According to transition-state theory on HSE06-D3(BJ)//r2SCAN+rVV10, the etch step (*Ge)2(*SiH)SiF + HF(g) → (*Ge)2SiF2 + *SiH2 (HF breaking the Si-Si dimer bond; Ge in place of two of the site's Si neighbours) on Si(100)(2×1)-H, one H atop each dimer atom (1.18 nm² surface cell) (remark: r2SCAN+rVV10 missed its lab check on barriers) has a log10 of the rate of crossing the barrier in s⁻¹ (from the gas at 1 Torr, per free site, 25 °C) of -17.1, a log10 of the rate of crossing the barrier in s⁻¹ (from the gas at 1 Torr, per free site, 250 °C) of -8.4, a log10 of the rate of crossing the barrier in s⁻¹ (from the gas at 1 Torr, per free site, 600 °C) of -3.7, a log10 of the rate constant of crossing the barrier in s⁻¹ (from the adsorbed state, 25 °C) of -12.4, a log10 of the rate constant of crossing the barrier in s⁻¹ (from the adsorbed state, 250 °C) of -1.7 and a log10 of the rate constant of crossing the barrier in s⁻¹ (from the adsorbed state, 600 °C) of 3.9.
At the transition-state theory on HSE06-D3(BJ)//r2SCAN+rVV10 level, the etch step (*O)3Si(OH) + HF(g) → (*O)2SiF(OH) + *OH (HF breaking the Si-O back bond, with a neighbouring group of the surface as the proton's relay) on amorphous SiO<sub>2</sub> with a surface OH concentration of 4.1 × 10¹⁴ cm⁻² (site with one Si atom initially bonded to four O atoms (1.59, 1.61, 1.64, 1.65 Å), 1.45 nm² surface cell) (remark: r2SCAN+rVV10 missed its lab check on barriers; one patch of a glass that a learned potential made; one site of one small amorphous model; the surface is metastable, as it has a lower form) shows a log10 of the rate of crossing the barrier in s⁻¹ (from the gas at 1 Torr, per free site, 250 °C) of -2.4, a log10 of the rate of crossing the barrier in s⁻¹ (from the gas at 1 Torr, per free site, 600 °C) of -0.6, a log10 of the rate constant of crossing the barrier in s⁻¹ (from the adsorbed state, 25 °C) of -7.8, a log10 of the rate constant of crossing the barrier in s⁻¹ (from the adsorbed state, 250 °C) of 0.6 and a log10 of the rate constant of crossing the barrier in s⁻¹ (from the adsorbed state, 600 °C) of 5.0.
According to transition-state theory on r2SCAN+rVV10, the etch step (*Ge)GeCl3 + Cl(g) → *Ge• + GeCl4(g) (Cl• breaking the last Ge-Ge back bond; once the site has reacted with 2 Cl2) on Si0.5Ge0.5(100)-(2×1), with one Cl on each dimer atom (at a site where one Ge atom starts bonded to Cl at 2.17, Cl at 2.17, Cl at 2.18, Ge at 2.57 Å, 1.22 nm² cell) (remark: this method missed its lab check on barriers; a lower path may exist; includes the strain of a crowded layer; one random arrangement of the alloy; semilocal DFT tends to lower or remove radicals' barriers; without the halogen atom's spin-orbit coupling) has a log10 of the rate of crossing the barrier in s⁻¹ (from the gas at 1 Torr, per free site, 25 °C) of 3.4, a log10 of the rate of crossing the barrier in s⁻¹ (from the gas at 1 Torr, per free site, 250 °C) of 3.7 and a log10 of the rate of crossing the barrier in s⁻¹ (from the gas at 1 Torr, per free site, 600 °C) of 4.0.
According to transition-state theory on HSE06-D3(BJ)//r2SCAN+rVV10 with a ωB97M-V cluster correction, the reaction Ge-H* + WF6 → Ge-WF5* + HF (ligand exchange on a hydrogen-ended surface) on Ge(100)-(2×1), with one H on each dimer atom (1.28 nm² cell) (remark: not checked against measurements) has a log10 of the rate of crossing the barrier in s⁻¹ (from the gas at 1 Torr, per free site, 100 °C) of -18.2, a log10 of the rate of crossing the barrier in s⁻¹ (from the gas at 1 Torr, per free site, 200 °C) of -14.0, a log10 of the rate of crossing the barrier in s⁻¹ (from the gas at 1 Torr, per free site, 300 °C) of -11.2, a log10 of the rate of crossing the barrier in s⁻¹ (from the gas at 1 Torr, per free site, 400 °C) of -9.3, a log10 of the rate constant of crossing the barrier in s⁻¹ (from the adsorbed state, 100 °C) of -12.2 and a log10 of the rate constant of crossing the barrier in s⁻¹ (from the adsorbed state, 200 °C) of -7.1.